Compound  System  Theory  Remark  Average absolute nuclear quadrupole coupling constant C_Q of ¹¹⁵In across all sites [MHz]  Average magnitude of C_Q(¹¹⁵In) for the 21 In atoms bonded to 5 O [MHz]  Average magnitude of C_Q(¹¹⁵In) for the 26 In atoms bonded to 6 O [MHz]
amorphous In-Zn mixed oxide with a molar In-to-Zn ratio of 2:1  48 In atoms, defect-free, melt-quenched sample 5  LAK on r2SCAN geometries  such values missed their lab check, which had only other elements; a learned potential made the glass  186  200  166